{"compound": "InGaSeTe", "space_group": "P3m1", "method": "DFT-LDA", "remark": "doubtful: it includes the strain energy of another functional's geometry", "ΔEf [eV/atom]": -0.36}
{"compound": "FeOCl-type hafnium nitride chloride", "method": "r²SCAN+rVV10", "remark": "doubtful: it includes the strain energy of another functional's geometry", "ΔEf [eV/atom]": -2.22}
{"compound": "NbWSe2Te2", "space_group": "P-6m2", "method": "r²SCAN+rVV10", "ΔEf [eV/atom]": -0.49}
{"compound": "Al4P3N", "system": "sheet", "method": "SevenNet-0 (machine-learned potential)", "ΔEf [eV/atom]": -0.28}
{"compound": "La2Ni2Ga3Al", "space_group": "Cmmm", "method": "r²SCAN", "remark": "doubtful: it includes the strain energy of another functional's geometry", "ΔEf [eV/atom]": -0.66}
{"compound": "Sn2S2SeTe", "space_group": "Cm, no. 8", "method": "r²SCAN+D3(BJ)", "remark": "doubtful: it includes the strain energy of another functional's geometry", "ΔEf [eV/atom]": -0.36}
{"compound": "KNi2Se2", "space_group": "I4/mmm, no. 139", "method": "DFT-LDA", "remark": "doubtful: it includes the strain energy of another functional's geometry", "ΔEf [eV/atom]": -0.55}
{"compound": "MgZn4O5", "space_group": "R3m, no. 160", "method": "PBE+D4", "remark": "doubtful: it includes the strain energy of another functional's geometry", "ΔEf [eV/atom]": -1.71}
{"compound": "In3Al2P4As", "space_group": "R3m", "method": "PET-OMat-S (machine-learned potential)", "ΔEf [eV/atom]": -0.35}
{"compound": "In3AlO6", "space_group": "Cm", "method": "GGA-PBEsol", "ΔEf [eV/atom]": -1.86}
{"compound": "Sn4Se7S", "space_group": "P3m1", "method": "rVV10", "ΔEf [eV/atom]": -0.32}
{"compound": "AlGa3N4", "space_group": "Amm2, no. 38", "method": "GGA-PBEsol", "ΔEf [eV/atom]": -0.84}